Simulation summary

In0.6875Ga0.3125P/AlP0.375Sb0.625 on InP(110) by HSE06 with spin–orbit coupling → electron barrier from the first layer into the second 0.490 eV, hole barrier from the first layer into the second -0.345 eV, computed first layer's gap 1.23 eV, computed second layer's gap 1.37 eV
Al(111) (Fm-3m) on a Mg$_2$V$_2$O$_7$(001) (P-1) substrate, fit 2 by r2SCAN+rVV10 (remark: this method failed a lab check: work of separation) → work of separation 0.844 J/m²
Al0.375Ga0.625N/Al0.1875Ga0.8125N on GaN(0001) by HSE06 with spin–orbit coupling (remark: this method failed a lab check: barrier for holes) → hole barrier from the first layer into the second -0.0890 eV
NdScO$_3$(001) (Pnma)/Ge(110) (Fd-3m), fit 2 by r2SCAN+rVV10 with HSE06 band edges (remark: 4f levels left out) → valence offset (film less substrate) -3.69 eV, conduction offset (film less substrate) 1.76 eV